Calculated properties

Calculations on TiW2C3 [R3m] with phonons alone in PBEsol, at 300 K yield an electronic mean free path ℓ at room temperature of 20.9 nm. Calculations on LuYSb2 [P4/mmm] with phonons alone in PBEsol, at 300 K yield an electronic mean free path ℓ at room temperature of 27.8 nm.